CCSD(T)//ωB97X-D3(BJ) run on dissociative electron capture by Ru(C2H4) in the gas phase to form Ru⁻ and C2H4 (remark: not checked against measurements; an atom's spin-orbit lowering may be too small) finished: thermochemical threshold at 0 K = 0.42 eV
PBE0-D3(BJ)//ωB97X-D3(BJ) run on fragmentation of an isolated Bi(SiH3)2 molecule into Bi(SiH3)⁻ and SiH3 upon electron attachment (remark: not checked against measurements) finished: thermochemical threshold at 0 K = 0.42 eV
PBE0-D3(BJ)//ωB97X-D3(BJ) run on gas-phase dissociative electron attachment e⁻ + InMe2(GeH3) → InMe(GeH3)⁻ + CH3 (remark: not checked against measurements) finished: thermochemical threshold at 0 K = 0.86 eV
PBE0-D3(BJ)//ωB97X-D3(BJ) run on the gas-phase dissociative electron attachment e⁻ + AlH2(CF3) → AlH(CF3)⁻ + H (remark: not checked against measurements) finished: thermochemical threshold at 0 K = 1.64 eV
r2SCAN-D4//ωB97X-D3(BJ) run on gas-phase dissociative ionization e⁻ + Ta(NtBu)(NEtMe)3 → Ta(NtBu)(NEtMe)2 + NEtMe⁺ (rearranged) + 2 e⁻ (remark: not checked against measurements) finished: thermochemical threshold at 0 K = 9.11 eV
ωB97M-V//ωB97X-D3(BJ) run on gas-phase dissociative ionization e⁻ + Y(SMe)3 → Y(SMe)2⁺ + SMe + 2 e⁻ (remark: not checked against measurements) finished: thermochemical threshold at 0 K = 9.59 eV
B2GP-PLYP-D3(BJ)//ωB97X-D3(BJ) run on the gas-phase dissociative electron attachment e⁻ + RhCl(CO)2 → Rh(CO)2 + Cl⁻ (remark: not checked against measurements) finished: thermochemical threshold at 0 K = 0.14 eV
ωB97M-V//ωB97X-D3(BJ) run on ion-pair production in the gas phase (e + TiOI → TiO⁺ + I⁻ + e) (remark: not checked against measurements) finished: thermochemical threshold at 0 K = 7.14 eV
B2GP-PLYP-D3(BJ)//ωB97X-D3(BJ) run on gas-phase negative ion formation via e⁻ + GeH2Br2 → GeH2Br⁻ + Br (remark: not checked against measurements) finished: thermochemical threshold at 0 K = 1.10 eV
ωB97M-V//ωB97X-D3(BJ) run on gas-phase dissociative ionization e⁻ + SiCl3(OMe) → SiCl2(OMe) + Cl⁺ + 2 e⁻ (remark: not checked against measurements) finished: thermochemical threshold at 0 K = 17.88 eV
B2GP-PLYP-D3(BJ)//ωB97X-D3(BJ) run on gas-phase dissociative ionization e⁻ + Al(MeCp)Me2 → AlMe2 + MeCp⁺ + 2 e⁻ (remark: not checked against measurements; a ground state's spin is unsure) finished: thermochemical threshold at 0 K = 11.21 eV
CCSD(T)//ωB97X-D3(BJ) run on the gas-phase dissociative electron attachment e⁻ + CH2F2 → CHF2⁻ + H (remark: not checked against measurements) finished: thermochemical threshold at 0 K = 3.61 eV
PBE0-D3(BJ)//ωB97X-D3(BJ) run on gas-phase negative ion formation via e⁻ + SiH2(NCO) → SiH(NCO)⁻ + H (remark: not checked against measurements) finished: thermochemical threshold at 0 K = 1.28 eV
r2SCAN-D4//ωB97X-D3(BJ) run on gas-phase dissociative electron attachment e⁻ + GeMe(OH)3 → Ge(OH)3 + CH3⁻ (remark: not checked against measurements) finished: thermochemical threshold at 0 K = 3.30 eV
B2GP-PLYP-D3(BJ)//ωB97X-D3(BJ) run on gas-phase dissociative ionization e⁻ + SiEt(NMe2)2 → SiEt(NMe2)⁺ + NMe2 + 2 e⁻ (remark: not checked against measurements) finished: thermochemical threshold at 0 K = 9.62 eV
PBE0-D3(BJ)//ωB97X-D3(BJ) run on gas-phase reaction e + HfF4(PH3) → HfF3(PH3) + F⁺ + 2e (remark: not checked against measurements) finished: thermochemical threshold at 0 K = 24.20 eV